Ti2RhSi2 (P4/mbm) by r2SCAN+SOC => mean density of states in a window of roughly ±0.2 eV centred on E_F 0.502 states/eV per atom
CaLa2Zn (P4/mmm), neutral N interstitial, 32-atom cell by HSE03 => mean density of states in a window of roughly ±0.4 eV centred on E_F 0.837 states/eV per atom
Ti3Rh (Cmcm) by PET-OMAD-S (machine-learned potential) (remark: without LO-TO splitting) => highest phonon wavenumber at q = 0 (without LO–TO splitting) 289 1/cm
monoclinic Pd3 Se1 Te3 (Cm) by r2SCAN+D3(BJ) => mean density of states in a window of roughly ±0.4 eV centred on E_F 0.406 states/eV per atom, energy of mixing ΔE_mix (reference states: Pd3Te4 and Pd3Se4, both in space group R-3m) 4.284 meV/atom
SrCo2Ga2 (I4/mmm), (100) surface, 6.2 Å film by GGA-PBEsol => calculated E_gap 0.00 eV
monoclinic Ge1 Ni7 Pd1 Si7 (Pm) by HSE12 => mean density of states in a window of roughly ±0.4 eV centred on E_F 0.193 states/eV per atom
tetragonal ordered Ba0.25Sr0.5Ca0.25O (P4/mmm) by GGA-PBEsol => Debye temperature from elastic constants 420.3 K
Mg6ZnIn2 (P-62m), neutral Mg vacancy (12-fold site), 27-atom cell by r2SCAN+D3(BJ) => mean density of states in a window of roughly ±0.4 eV centred on E_F 0.377 states/eV per atom
rhombohedral O1 Y3 Zr1 (R-3m), titanium substituting for zirconium, 1 in every 7 substituted by r2SCAN+D3(BJ)-ATM (remark: doubtful: it includes the strain energy of another functional's geometry) => ΔE_sub -0.45 eV
Al4P2AsSb (Amm2), neutral Al-on-Sb antisite, 32-atom cell by r²SCAN => average outward displacement of the defect's nearest neighbors -0.061 angstrom, maximum host-atom displacement 0.390 angstrom
Cr2Co5Ir (I4/mmm) by BLYP => calculated E_gap 0.00 eV
tetragonal C1 Co1 Mg1 Y2 (P4/mmm) by HISS => bulk elastic modulus 99 GPa